Compound  Space group  Case  Theory  Remark  Result
TaB  Cmcm  -  r²SCAN + Boltzmann transport  this method missed its lab check  phonon-limited electrical resistivity along a at 295 K 11.5 μΩ·cm; phonon-limited electrical resistivity along b at 295 K 8.05 μΩ·cm; phonon-limited electrical resistivity along c at 295 K 7.72 μΩ·cm; directionally averaged electron-phonon resistivity at 295 K 8.81 μΩ·cm
LaPd2Si2  I4/mmm  -  r²SCAN+SOC + Boltzmann transport  the same calculation in r2SCAN missed its lab check  phonon-limited electrical resistivity along a at 295 K 25.7 μΩ·cm; phonon-limited electrical resistivity along c at 295 K 10.8 μΩ·cm; directionally averaged electron-phonon resistivity at 295 K 17.6 μΩ·cm
L12 NbZn3  -  -  RPBE + Boltzmann transport with electron-phonon scattering  the same calculation in r2SCAN missed its lab check  phonon-limited electrical resistivity at 295 K 12.4 μΩ·cm; electron mean free path at 295 K, ρλ/ρph 12.4 nm
Au2InGa2  P63/mmc  -  r²SCAN+SOC + Boltzmann transport  the same calculation in r2SCAN missed its lab check  phonon-limited electrical resistivity along a at 295 K 10.2 μΩ·cm; phonon-limited electrical resistivity along c at 295 K 26.0 μΩ·cm; directionally averaged electron-phonon resistivity at 295 K 12.8 μΩ·cm
HfIr3  Pm-3m  -  PBEsol + Boltzmann transport  the same calculation in r2SCAN missed its lab check  phonon-limited electrical resistivity at 295 K 10.6 μΩ·cm; phonon-limited electrical resistivity at 373 K 13.4 μΩ·cm; phonon-limited electrical resistivity at 673 K 23.8 μΩ·cm
rock-salt ScS  -  -  PBEsol + Boltzmann transport with electron-phonon scattering  the same calculation in r2SCAN missed its lab check  phonon-limited electrical resistivity at 295 K 25.0 μΩ·cm; electron mean free path at 295 K, ρλ/ρph 3.37 nm
ZrCd  P4/nmm  -  PBEsol + Boltzmann transport with electron-phonon scattering  the same calculation in r2SCAN missed its lab check  phonon-limited electrical resistivity along a at 295 K 23.0 μΩ·cm; phonon-limited electrical resistivity along c at 295 K 29.8 μΩ·cm; resistivity due to phonon scattering at T = 295 K (1/σ_avg, with σ averaged over directions) 24.9 μΩ·cm; electron mean free path at 295 K, ρλ/ρph 5.08 nm
Zr3Al  Pm-3m  -  PBEsol + Boltzmann transport with electron-phonon scattering  the same calculation in r2SCAN missed its lab check  phonon-limited electrical resistivity at 295 K 31.1 μΩ·cm; electron mean free path at 295 K, ρλ/ρph 4.61 nm
Ag  -  -  RPBE + Boltzmann transport with electron-phonon scattering  -  phonon-limited electrical resistivity at 295 K 2.15 μΩ·cm; electron mean free path at 295 K, ρλ/ρph 41.4 nm
half-Heusler MgNiSb  -  -  PBEsol + Boltzmann transport with electron-phonon scattering  the same calculation in r2SCAN missed its lab check  phonon-limited electrical resistivity at 295 K 7.95 μΩ·cm; electron mean free path at 295 K, ρλ/ρph 13.0 nm
SrPtSb  P-6m2  -  PBEsol + Boltzmann transport with electron-phonon scattering  the same calculation in r2SCAN missed its lab check; without dispersion, so weakly bound layers or chains may lie too far apart  phonon-limited electrical resistivity along a at 295 K 19.7 μΩ·cm; phonon-limited electrical resistivity along c at 295 K 103 μΩ·cm; resistivity due to phonon scattering at T = 295 K (1/σ_avg, with σ averaged over directions) 27.0 μΩ·cm; electron mean free path at 295 K, ρλ/ρph 5.41 nm
Mg2Ni3Si  R-3m  -  RPBE + Boltzmann transport  the same calculation in r2SCAN missed its lab check  phonon-limited electrical resistivity along a at 295 K 26.9 μΩ·cm; phonon-limited electrical resistivity along c at 295 K 7.45 μΩ·cm; directionally averaged electron-phonon resistivity at 295 K 14.4 μΩ·cm
body-centered cubic V  -  -  r²SCAN + Boltzmann transport with electron-phonon scattering  the mean free path is too short for Boltzmann transport to be reliable  phonon-limited electrical resistivity at 295 K 29.5 μΩ·cm; electron mean free path at 295 K, ρλ/ρph 1.19 nm
VIr3  Pm-3m  -  RPBE + Boltzmann transport with electron-phonon scattering  the same calculation in r2SCAN missed its lab check  phonon-limited electrical resistivity at 295 K 12.6 μΩ·cm; electron mean free path at 295 K, ρλ/ρph 8.53 nm
B2 ScZn  Pm-3m  -  PBEsol + Boltzmann transport with electron-phonon scattering  the same calculation in r2SCAN missed its lab check  phonon-limited electrical resistivity at 295 K 24.0 μΩ·cm; electron mean free path at 295 K, ρλ/ρph 4.22 nm
ScRh3  Pm-3m  -  r²SCAN + Boltzmann transport with electron-phonon scattering  this method missed its lab check  phonon-limited electrical resistivity at 295 K 14.1 μΩ·cm; electron mean free path at 295 K, ρλ/ρph 5.29 nm
Al2NiSc  Cmcm  axes a < c < b  r²SCAN + Boltzmann transport with electron-phonon scattering  this method missed its lab check  phonon-limited electrical resistivity along a at 295 K 11.3 μΩ·cm; phonon-limited electrical resistivity along b at 295 K 21.0 μΩ·cm; phonon-limited electrical resistivity along c at 295 K 24.2 μΩ·cm; resistivity due to phonon scattering at T = 295 K (1/σ_avg, with σ averaged over directions) 16.9 μΩ·cm; electron mean free path at 295 K, ρλ/ρph 9.34 nm
Li2PdGa  F-43m  -  r²SCAN + Boltzmann transport  this method missed its lab check  phonon-limited electrical resistivity at 295 K 8.66 μΩ·cm; phonon-limited electrical resistivity at 373 K 11.2 μΩ·cm; phonon-limited electrical resistivity at 673 K 20.8 μΩ·cm
TaPd2  Immm  axes a < b < c  r²SCAN + Boltzmann transport with electron-phonon scattering  this method missed its lab check  phonon-limited electrical resistivity along a at 295 K 13.3 μΩ·cm; phonon-limited electrical resistivity along b at 295 K 12.0 μΩ·cm; phonon-limited electrical resistivity along c at 295 K 30.1 μΩ·cm; resistivity due to phonon scattering at T = 295 K (1/σ_avg, with σ averaged over directions) 15.7 μΩ·cm; electron mean free path at 295 K, ρλ/ρph 6.16 nm
Li2AgAl  F-43m  -  RPBE + Boltzmann transport with electron-phonon scattering  the same calculation in r2SCAN missed its lab check  phonon-limited electrical resistivity at 295 K 7.41 μΩ·cm; electron mean free path at 295 K, ρλ/ρph 12.4 nm
Heusler Cu2TiIn  Fm-3m  -  r²SCAN + Boltzmann transport with electron-phonon scattering  this method missed its lab check  phonon-limited electrical resistivity at 295 K 18.6 μΩ·cm; electron mean free path at 295 K, ρλ/ρph 6.64 nm
NiCuSb2  P-3m1  -  RPBE + Boltzmann transport with electron-phonon scattering  the same calculation in r2SCAN missed its lab check  phonon-limited electrical resistivity along a at 295 K 9.23 μΩ·cm; phonon-limited electrical resistivity along c at 295 K 16.8 μΩ·cm; resistivity due to phonon scattering at T = 295 K (1/σ_avg, with σ averaged over directions) 10.9 μΩ·cm; electron mean free path at 295 K, ρλ/ρph 10.8 nm
A15 Mo3Ge  -  -  r²SCAN+SOC + Boltzmann transport  the same calculation in r2SCAN missed its lab check  phonon-limited electrical resistivity at 295 K 15.5 μΩ·cm; phonon-limited electrical resistivity at 373 K 20.1 μΩ·cm; phonon-limited electrical resistivity at 673 K 37.2 μΩ·cm
CsCl-type ScRh  -  -  PBEsol + Boltzmann transport with electron-phonon scattering  the same calculation in r2SCAN missed its lab check  phonon-limited electrical resistivity at 295 K 3.56 μΩ·cm; electron mean free path at 295 K, ρλ/ρph 45.5 nm
NiAs-type NiSb  -  -  PBEsol + Boltzmann transport  the same calculation in r2SCAN missed its lab check  phonon-limited electrical resistivity along a at 295 K 7.91 μΩ·cm; phonon-limited electrical resistivity along c at 295 K 10.3 μΩ·cm; directionally averaged electron-phonon resistivity at 295 K 8.58 μΩ·cm
half-Heusler MgPdSb  -  -  RPBE + Boltzmann transport with electron-phonon scattering  the same calculation in r2SCAN missed its lab check  phonon-limited electrical resistivity at 295 K 12.3 μΩ·cm; electron mean free path at 295 K, ρλ/ρph 9.69 nm
ZrAu3  Pmmn  with the a axis shorter than b  r²SCAN + Boltzmann transport  this method missed its lab check  phonon-limited electrical resistivity along a at 295 K 32.1 μΩ·cm; phonon-limited electrical resistivity along b at 295 K 20.1 μΩ·cm; phonon-limited electrical resistivity along c at 295 K 42.5 μΩ·cm; directionally averaged electron-phonon resistivity at 295 K 28.7 μΩ·cm
B1 YS  -  -  PBEsol + Boltzmann transport with electron-phonon scattering  the same calculation in r2SCAN missed its lab check  phonon-limited electrical resistivity at 295 K 18.4 μΩ·cm; electron mean free path at 295 K, ρλ/ρph 5.28 nm
Ni2HfGa  Fm-3m  -  r²SCAN + Boltzmann transport with electron-phonon scattering  this method missed its lab check  phonon-limited electrical resistivity at 295 K 68.1 μΩ·cm; electron mean free path at 295 K, ρλ/ρph 1.50 nm
Au3In  Pmmn  with the a axis shorter than b  RPBE + Boltzmann transport  the same calculation in r2SCAN missed its lab check  phonon-limited electrical resistivity along a at 295 K 11.1 μΩ·cm; phonon-limited electrical resistivity along b at 295 K 14.4 μΩ·cm; phonon-limited electrical resistivity along c at 295 K 15.8 μΩ·cm; directionally averaged electron-phonon resistivity at 295 K 13.5 μΩ·cm
L21 ScNi2In  -  -  RPBE + Boltzmann transport  the same calculation in r2SCAN missed its lab check  phonon-limited electrical resistivity at 295 K 15.2 μΩ·cm; phonon-limited electrical resistivity at 373 K 19.4 μΩ·cm; phonon-limited electrical resistivity at 673 K 35.5 μΩ·cm
L1₂-ordered Pt3Ag  -  -  r²SCAN + Boltzmann transport with electron-phonon scattering  this method missed its lab check  phonon-limited electrical resistivity at 295 K 9.10 μΩ·cm; electron mean free path at 295 K, ρλ/ρph 7.66 nm